DFT results

Task: estimate the PBEsol on HSE06 geometries result for Ag substituting for Hf in hafnium zirconate (HfZrO4) in Pc (ferroelectric orthorhombic phase with alternating (001) planes of Hf and Zr, q = -2, S = 1/2, near-C1 symmetry).
Answer: net spin on all the Ag atoms 0.44 electrons, net spin on all the Hf atoms 0.01 electrons, net spin on all the O atoms 0.54 electrons and net spin on all the Zr atoms 0.01 electrons